First-principles data

Task: estimate the GGA-PBE result for tetragonal MnFe in P4/mmm (remark: doubtful).
Answer: density of states within about 0.2 eV of the Fermi energy 1.452 states/eV per atom and average Fermi velocity 3.309 10⁵ m/s

Task: estimate the GGA-PBEsol result for trigonal TiMoCN in P3m1 (uniaxial strain ε = -1% along [0001]).
Answer: density of states within about 0.2 eV of the Fermi energy 0.862 states/eV per atom, average Fermi velocity 2.643 10⁵ m/s, strain energy Es 1.229 meV atom⁻¹ and uniaxial tensile stress (negative in compression) -4.166 GPa

Q: What does MS2 give for rhombohedral V3BiSb in R-3m ((0001) biaxial strain, ε = +0.5%)?
A: The density of states within about 0.2 eV of the Fermi energy is 0.979 states/eV per atom.

Task: estimate the RPBE+SOC result for nickeline (NiAs) in P63/mmc ((0001) biaxial strain, ε = -2.4%).
Answer: density of states within about 0.2 eV of the Fermi energy 0.529 states/eV per atom